We ran RPBE on rescaled r2SCAN geometries on a free-standing 1.14 nm thick (110) film of WSi2 (I4/mmm) (5 atomic layers, with 5.6 Cl atoms/nm² adsorbed in an ordered layer on the top face) (remark: not checked against measurements) and found that its adsorption energy per Cl atom (against ½ Cl2, negative if bound, without zero-point energy) is -1.92 eV.